DFT results

PBEsol+D3(BJ) run on trigonal magnesium cadmium zinc sulfide (MgCdZn2S4) (P3m1, No. 156), gallium substitutional on cadmium, 1 in 4 finished: calculated widest gap in the density of states around E_F = 1.700 eV, calculated E_gap (HOMO-LUMO) = 0.000 eV
PBE+D3(BJ) run on wurtzite aluminium arsenide (P63mc, No. 186), tin substitutional on aluminum, 1 in 18 finished: calculated widest gap in the density of states around E_F = 1.139 eV, calculated E_gap (HOMO-LUMO) = 0.000 eV [expt.: undoped AlAs (F-43m): band gap 2.16 eV (298 K)]
DFT (PBE) run on CdZnTe2 (R3m), B substituting for Zn, 1 in 7 finished: calculated widest gap in the density of states around E_F = 0.399 eV, calculated E_gap (HOMO-LUMO) = 0.000 eV
DFT (PBEsol) run on Sn4Ge2SeTe5 (P3m1) finished: calculated widest gap in the density of states around E_F = 0.435 eV, calculated E_gap (HOMO-LUMO) = 0.435 eV